First-principles data

HSE06 predicts that Cl_N in amorphous Al₅₀N₅₀ (at.%) (average over sites) (remark: this method missed its lab check in oxides; a learned potential made the glass; only 1 of 6 sites gave a value) has an Et − EV, vertical transition +1 → +2 of 1.77 eV and an Ec − E_vert(+1→+2) of 1.96 eV.